{"formula": "Y3O", "sg": "P6322", "xc": "DFT-PBEsol", "volume [Å³/atom]": 22.4}
{"formula": "Ta3Mo5", "sg": "P4/mmm", "xc": "r2SCAN+D3(BJ)+SOC", "volume [Å³/atom]": 16.2}
{"formula": "Ag₄SnSb", "sg": "#123", "case": "(110)-plane biaxial strain: +0.5%", "xc": "DFT (LDA)", "volume [Å³/atom]": 18.9}
{"formula": "In₂AlNSb₂", "sg": "#156", "case": "under an applied pressure of 4 GPa", "xc": "r2SCAN+rVV10", "volume [Å³/atom]": 24.2}
{"formula": "TiNb2", "sg": "Fd-3m", "xc": "BLYP", "volume [Å³/atom]": 19.5}
{"formula": "RbNa2BN2", "sg": "I4/mmm", "xc": "DFT-PBEsol", "volume [Å³/atom]": 15.7}
{"formula": "ScCuSe2", "sg": "C2/m", "xc": "DFT-PBEsol", "volume [Å³/atom]": 19.9}
{"formula": "MgZnGe₂O₆", "sg": "#146", "xc": "PET-OMAD-S (machine-learned potential)", "volume [Å³/atom]": 9.9}